crystal & space group & theory & V/N [Å3/atom] \\
\hline
Bi₇H₂Ta & C2/m & DFT-r2SCAN & 29.5 \\
Cu₃O₈Rh₄ & R3̄m & DFT-r2SCAN & 12.5 \\
Al4GeO8 & P-4m2 & DFT-r2SCAN & 9.2 \\
Pb3ZnO4 & P-43n & DFT-r2SCAN & 16.9 \\